Computed values

According to PBE0, N on O's site next to Si on Hf's site in monoclinic HfO2 in P21/c (remark: some electrons of N_O–Si_Hf(-3) may be the host's own; some electrons of Si_Hf(-2) may be the host's own) has a binding energy (positive if they attract) (N_O(-1) + Si_Hf(-2) → N_O–Si_Hf(-3)) of -0.71 eV.
According to r²SCAN, the (100) surface of CrRh2Te4 in C2/m (ending in half a plane of Cr over 2 Te) has a work function of 4.05 eV.
At the r²SCAN+rVV10 level, a (100)-oriented Cd$_{2}$Hg$_{2}$MgSe$_{5}$ surface in I$\bar{4}$m2 (top layer Cd2Hg2MgSe5, then Cd2Hg2MgSe5) shows a tensile surface stress averaged over directions of 0.3 N/m.
At the r²SCAN level, a (112)-oriented CuAu-ordered GaInP$_{2}$ surface in P$\bar{4}$m2 (top layer P, then InGa) shows a tensile surface stress averaged over directions of 0.5 N/m.